{"compound": "EuAu₂GaAl", "space_group": "P4/nmm, #129", "method": "r²SCAN", "formation energy [eV/atom]": -0.71}